Simulation summary

We ran DFT-PBEsol on 8H-zinc sulfide [No. 186] (-2.4% equibiaxial strain in (10-10)) and found that its computed smallest valence-to-conduction band gap at the same k-point is 2.136 eV. In the lab, unstrained ZnS (8H, P63mc) shows a band gap of 3.83 eV.
We ran r2SCAN0 on Ge2SeTe [R3m] and found that its computed smallest valence-to-conduction band gap at the same k-point is 2.026 eV.
We ran r2SCAN+D3(BJ)-ATM on CaIrO3-type magnesium metasilicate (applied [010]–[100] shear of +3.38%) and found that its computed smallest valence-to-conduction band gap at the same k-point is 6.109 eV. Experiment gives unstrained MgSiO3 (enstatite, Pbca) a band gap of 8.8 eV (300 K, normal-incidence specular reflectance).
When Cu2CdSiSe4 [No. 31] (+3% strain applied along the [010] axis) is calculated with M08-SO, the computed smallest valence-to-conduction band gap at the same k-point is 3.689 eV.
We ran DFT-HSE06 on Al7P4As3 [No. 160] and found that its computed smallest valence-to-conduction band gap at the same k-point is 3.066 eV.
We ran GW (G₀W₀@r2SCAN) on SnClI [Pnma] and found that its computed smallest valence-to-conduction band gap at the same k-point is 3.578 eV.
We ran HSE06+D3(BJ) on BiSbOS2 [No. 129] (+3% equibiaxial strain in (001)) and found that its computed smallest valence-to-conduction band gap at the same k-point is 0.693 eV.
We ran BEEF-vdW on GaSiO3 [No. 162] (applied [0001]–[11-20] shear of +1.5%) and found that its computed smallest valence-to-conduction band gap at the same k-point is 3.547 eV.